Calculated properties

## vertical ZrS2/MoSSe heterostructure of monolayers
HSE06 with r²SCAN's spin-orbit shift results
calculated band gap Eg of MoSSe: 1.94 eV
calculated band gap Eg of ZrS2: 1.98 eV

## vertical SiH/HfS2 heterostructure of monolayers
HSE06 with r²SCAN's spin-orbit shift results
calculated band gap Eg of HfS2: 2.01 eV
calculated band gap Eg of SiH: 2.91 eV

## vertical ZrS2/WSTe heterostructure of monolayers
HSE06 with r²SCAN's spin-orbit shift results
remark: unreliable, as it has next to no gap
calculated band gap Eg of WSTe: 1.65 eV
calculated band gap Eg of ZrS2: 1.98 eV

## vertical In2Se3-oct/SiH heterostructure of monolayers
HSE06 with r²SCAN's spin-orbit shift results
remark: unreliable, as it has next to no gap
calculated band gap Eg of SiH: 2.91 eV
calculated band gap Eg of In2Se3-oct: 1.50 eV